DFT results

According to GGA-PBEsol, γ-zirconium monohydride has a density of states within about 0.2 eV of the Fermi energy of 0.549 states/eV per atom. At the r²SCAN level, cubic CaMn7O12 (remark: not the ground state) shows a total magnetic moment per atom of 1.35 μB per atom. At the MACE-MPA-0 (machine-learned potential) level, Li2HfSSe2 (C2/m) (remark: without LO-TO splitting) shows a highest phonon wavenumber at q = 0 (without LO–TO splitting) of 405 1/cm. According to GGA-PBEsol, LaCuSb2O7Cl (P4/mmm) (at 12 GPa) has a total magnetic moment per atom of 0.07 μB per atom. According to r²SCAN, ordered Mg6ZnIn1.5Ga0.5 (P-6) (+2% biaxial strain in the (10-10) plane) has a cell parameter along the c axis of 6.877 Å, a crystal density of 3.599 g/cm3, a mean nearest-neighbour distance of 2.872 Å, a minimum distance from In to its nearest neighbors of 2.908 Å, a maximum distance from In to its first-shell neighbors of 3.439 Å and a strain along the (10-10) plane normal of -1.545 %. According to r2SCANh, CmCl3 (P63/m) (+2.4% shear strain between [11-20] and [1-100]) has a largest local spin magnetic moment μ_spin of 6.558 Bohr magnetons. According to PBEsol+D3(BJ), Au2PbSb (P4/mmm) has a V/N of 22.7 Å^3/atom. At the LAK level, CrTiSiC3 (P3m1) (on the lattice of WTiSiC3) shows a total magnetic moment per atom of 0.33 μB per atom. According to SevenNet-l3i5+D3(BJ) (machine-learned potential), ordered Cd0.2Hg0.6Mg0.2Te (R3m) has a V/N of 34.7 Å^3/atom. At the HSE06@PBE level, GaAl5P6 (P31m) (+1% uniaxial strain along [11-20], other dimensions held) shows a calculated bandgap of 2.44 eV. According to N12, CoTi2Te4 (C2/m) has a density of states within about 0.2 eV of the Fermi energy of 0.715 states/eV per atom. According to LDA, ordered Mg0.8Zn0.2S (R3m) (-1.5% uniaxial strain along [11-20]) has a reciprocal of the direction-averaged inverse hole effective mass of 0.636 m0.